Computed values

We ran r²SCAN+rVV10 on Rb4PrHo3Se8 (space group R-3m) and found that its hole mass (in the ab plane) is 0.51 m_e and its hole mass (along c) is 3.3 m_e.
We ran r2SCAN on trigonal Cs$_{2}$SO$_{3}$ (space group P$\bar{3}$m1) and found that its hole mass (in the ab plane) is 6.7 m_e and its hole mass (along c) is 1.7 m_e.
We ran r²SCAN+rVV10 on triclinic C$_{15}$H$_{18}$N$_{4}$ (space group P$\bar{1}$) and found that its hole mass (at 3° from b) is 2.9 m_e, its hole mass (at 22° from the normal to the bc plane) is 8.7 m_e and its hole mass (at 18° from the normal to the ab plane) is 31 m_e.
When orthorhombic CoSn$_{2}$O$_{5}$ (space group Cmcm) is calculated with r²SCAN+U, the hole mass (along c) is 2.5 m_e, the hole mass (along b) is 7.6 m_e and the hole mass (along a) is 23 m_e.
We ran r²SCAN+U on Ra2LaWO6 (space group R-3m) and found that its hole mass (in the ab plane) is 4.5 m_e and its hole mass (along c) is 3.3 m_e.
When C14H15AlBCl4NO2 (space group P-1) is calculated with r²SCAN+rVV10, the hole mass (at 6° from [110]) is 3.6 m_e and the hole mass (at 12° from [1−10]) is 13 m_e.
When tetragonal SrInAlTe$_{4}$ (space group P4/nbm) is calculated with r²SCAN+rVV10, the hole mass (in the ab plane) is 0.55 m_e and the hole mass (along c) is 1.2 m_e.
We ran r2SCAN on Ga5O7(OH) (space group P63mc) and found that its hole mass (in the ab plane) is 5.9 m_e and its hole mass (along c) is 3.0 m_e.